DFT results

crystal, case, method, remark, nuclear quadrupole coupling constant C_Q of ¹⁷O [MHz]
underdense amorphous InGaZnO4 of density 4.75 g/cm³, "O atom (bonded to 1 In, 1 Ga and 1 Zn at 1.80 to 2.13 Å), pristine structure from quench run 3", r²SCAN with semicore states, such values missed their lab check; a learned potential made the glass, 5.78